Crystal, Case, Functional, Shortest bond from adsorbate O to surface W [angstrom]
O3 on pristine WC(0001) with an outermost W layer, "coverage 1.14 per nm², reacted: split into 3 × O (on W), 2 O-O bonds opened", r2SCAN+rVV10, 2.04